formula; system; functional; remark; reaction energy per added molecule (from 0.8 to 1.7 per nm²) [eV]; reaction energy per added molecule (from 1.7 to 2.5 per nm²) [eV]
amorphous HfO2 with 6.7 OH per nm²; inhibitor layer of pyridine (bound by pyridine → pyridine*), 1.19 nm² cell; optB88-vdW//r2SCAN+rVV10; "r2SCAN+rVV10 missed its lab check on layers' densities and losses; one more molecule would fit; one patch of a glass that a learned potential made; this layer may not form"; -0.91; -0.71